[WC] CsCl-type FeCo: magnetic moment = 2.3 μB/atom; vs lab value: saturation moment per atom = 2.35 μB (CuZn type, 0 K, ordered state)